crystal; space group; case; theory; remark; surface formation energy [J/m²]; lab value
(1 1 0) tetragonal SiS2 surface; -; film thickness 12.0 Å; DFT (PBE); -; 0.6; -
(1 0 0) KNi2Se2 surface; I4/mmm; film thickness 5.8 Å; DFT (r2SCAN); doubtful: it includes the strain energy of another functional's geometry; 0.5; -
(1 0 0) rutile TiO2 surface; -; film thickness 4.6 Å; DFT (PBE); doubtful: it includes the strain energy of another functional's geometry; 0.6; TiO2 (rutile, P42/mnm): mean surface energy 2.2 J/m² (calorimetry)
(0 1 0) TiSi surface; Cmmm; film thickness 6.3 Å; PET-OMat-S (machine-learned potential); -; 1.0; -
(1 0 0) LaNi2Si2 surface; I4/mmm; film thickness 4.1 Å; DFT (r2SCAN); doubtful: it includes the strain energy of another functional's geometry; 1.5; -
(1 1 0) rock-salt ZnO surface; -; film thickness 10.7 Å; BLYP+D3; -; 2.1; -
(0 1 0) W2Mo surface; Fmmm; film thickness 11.1 Å; DFT (PBEsol); -; 3.4; -
(0 0 1) Ta2VC3 surface; Immm; film thickness 4.6 Å; DFT (r2SCAN); doubtful: it includes the strain energy of another functional's geometry; 3.7; -
(1 1 0) Y2ScInN4 surface; P4mm; film thickness 4.7 Å; PET-OMat-S (machine-learned potential); -; 0.8; -
(1 1 0) SnS2 surface; I-42d; film thickness 13.0 Å; MACE-MPA-0 (machine-learned potential); -; 0.4; -
CoPtGeSi; Pmn21; (100) surface, 5.2 Å film; PET-OMat-S (machine-learned potential); -; 1.5; -
(0 0 1) rock-salt SnTe surface; -; film thickness 15.7 Å; DFT (PBEsol); -; 0.3; -
(10-10) MgZnO2 surface; R-3m; film thickness 3.5 Å; SevenNet-0 (machine-learned potential); -; 1.4; -
(0001) alpha-quartz GeO2 surface; P3_121; film thickness 5.6 Å; WC; -; 1.7; -
InGaSbBi; R3m; (11-20) surface, 6.8 Å film; PBE+D3(BJ); doubtful: it includes the strain energy of another functional's geometry; 0.5; -
(1 1 0) Ru2CoNi surface; Pmmm; film thickness 8.4 Å; DFT (PBEsol); -; 2.5; -
(1 1 0) cubic GaAs surface; -; film thickness 6.1 Å; DFT (PBE); -; 0.6; surface energy 0.86 J/m² (zinc-blende, (110) face)
(1 0 0) KLaTi2O6 surface; I-42m; film thickness 8.2 Å; DFT (PBEsol); -; 1.0; -
(0 1 0) Ga3AlS6 surface; Cm; film thickness 3.7 Å; DFT (PBE); -; 0.3; -
(11-20) wurtzite MgTe surface; P6_3mc; film thickness 11.4 Å; DFT (PBEsol); -; 0.3; -
(11-20) O2-LiCoO2 surface; P6_3mc; film thickness 4.2 Å; MACE-MPA-0 (machine-learned potential); -; 1.3; -
(0 1 0) RuIrGe2 surface; Pmn2_1; film thickness 11.8 Å; DFT (PBEsol); -; 2.4; -
(0 1 0) In2Al2BAs5 surface; Cm; film thickness 4.0 Å; DFT (PBEsol); -; 0.5; -
sellaite (MgF2); -; (1 0 0)-oriented surface, film thickness 11.6 Å; PET-MAD-S 1.6 (machine-learned potential); -; 0.9; -